## Rh2BaP2 [I4/mmm], r2SCAN lattice parameters and atomic positions
r2SCAN with spin–orbit coupling results
mean Fermi velocity: 4.84 ×10⁵ m/s

## gaseous GaCl(AsH3), name: (arsine)chlorogallium
ωB97M-V without VV10//ωB97X-D3(BJ) results
dipole moment: 2.68 D

## ZnS [F-43m], inclusion of four hexagonally stacked layers on (111), both faces together, repeated every 50 Å
r²SCAN results
remark: not checked against measurements
calculated band gap without the fault: 2.709 eV

## gaseous TaCl(OMe), name: chloro(methoxo)tantalum
CCSD(T)//ωB97X-D3(BJ) results
remark: not checked against measurements; a ground state's spin is unsure
vertical ionization energy: 7.43 eV
adiabatic ionization energy: 7.27 eV
vertical electron affinity: 0.84 eV
adiabatic electron affinity: 0.92 eV
anion vertical detachment energy: 1.21 eV

## an isolated pair of neutral In and La atoms, lowest electronic state found, relative to the separate atoms
scalar-relativistic PBE0 results
remark: not checked against measurements
interaction energy (2.4 Å apart): 0.232 eV
interaction energy (2.6 Å apart): -0.941 eV
interaction energy (2.8 Å apart): -1.469 eV

## hydroxylated α-cristobalite SiO2(101) with 4.9 single silanols per nm², reaction O-HfBr3* + NH3 → O-HfBr2(NH2)* + HBr (co-reactant's ligand exchange; following O-H* + HfBr4 → O-HfBr3* + HBr; the grafted Hf is bonded to one O and one OH of the surface), slab model with a 1.63 nm² lateral cell
transition-state theory on ωB97M-V//r2SCAN+rVV10 results
remark: r2SCAN+rVV10 missed its lab check on barriers; the products lie above the transition state
log10 of the rate of crossing the barrier in s⁻¹ (from the gas at 1 Torr, per free site, 300 °C): -4.8
log10 of the rate of crossing the barrier in s⁻¹ (from the gas at 1 Torr, per free site, 400 °C): -3.9
log10 of the rate constant of crossing the barrier in s⁻¹ (from the adsorbed state, 100 °C): -12.5
log10 of the rate constant of crossing the barrier in s⁻¹ (from the adsorbed state, 200 °C): -7.3
log10 of the rate constant of crossing the barrier in s⁻¹ (from the adsorbed state, 300 °C): -3.8
log10 of the rate constant of crossing the barrier in s⁻¹ (from the adsorbed state, 400 °C): -1.4

## amorphous Ga-Zn oxide (Ga:Zn = 5:1), O atom (bonded to 3 Ga; 2.41 Å from the defect) at an O vacancy (charge +2; the missing O was bonded to 2 Ga and 1 Zn; nearest metals Ga at 2.0 Å, Zn at 2.4 Å, Ga at 2.9 Å, Ga at 3.0 Å and Ga at 3.1 Å)
r²SCAN results
remark: not checked against measurements; a learned potential made the glass; includes a lasting rearrangement of the glass; without the cell's charged background, about 0.2 eV higher per unit of positive charge; with the core hole its sign may differ
initial-state O 1s binding-energy shift (relative to its element's mean in the defect-free film): 0.27 eV
initial-state O 1s binding-energy shift (relative to the same atom without the defect): 0.13 eV

## gaseous Hf(NH3), name: amminehafnium
ωB97M-V without VV10//ωB97X-D3(BJ) results
dipole moment: 4.56 D